Crystal	Space group	Case	Functional	Remark	Result
SrScIr(001) surface	P4/nmm, #129	-	DFT (r2SCAN)	-	work function φ 2.65 eV
ZrGeSi(001) surface	Cmcm, #63	-	DFT (r2SCAN)	-	surface energy 1.34 J m⁻²
TiTaW2(111) surface	Fm-3m, #225	-	DFT (r2SCAN)	-	surface energy 3.19 J m⁻²
GaIr2O6	P42/mnm, #136	nonmagnetic calculation	DFT (r2SCAN)	-	formation energy -1.23 eV per atom
Ga2SeS	Pmn21	-	r2SCAN+rVV10	-	shear modulus of elasticity 14 GPa; elastic modulus (E) 38 GPa
Sn2GeF6	P-1, #2	-	DFT (r2SCAN)	-	total magnetic moment per atom 0.00 μ_B/atom
La2TiO5	Pnma	O vacancy	the study of a defect (r2SCAN, against HSE06's band edges)	-	O vacancy formation energy under O-poor conditions with the Fermi level at mid-gap -2.45 eV
Hg18GeS20	P-42m, #111	-	the study of doping limits (r2SCAN+rVV10, against HSE06's band edges)	-	E_pin(p-type) − E_VBM 0.53 eV; n-type doping limit below the CBM -0.78 eV
copper(II) telluride (CuTe)	P63mc, #186	-	r2SCAN+rVV10	with most of the surface rearranged	average surface energy γ_avg of the Wulff particle 0.37 J m⁻²; Wulff area fraction of the main facet family 55 %; flatness of the equilibrium crystal shape 1.12; elongation ratio of the Wulff shape 1; degree of sphericity of the equilibrium crystal habit 0.95; nanoparticle formation energy (size 5 nm) 0.053 eV per atom
ZrZn2Al(113) surface	P4/mmm, #123	-	DFT (r2SCAN)	-	work function φ 3.91 eV
TlBi3In7SbS18	Pm, #6	-	HSE06+D3	-	calculated band gap Eg 2.28 eV
Ca3Lu2Ge3O12 garnet	-	-	DFT (r2SCAN)	-	V/N 12.9 Å³ per atom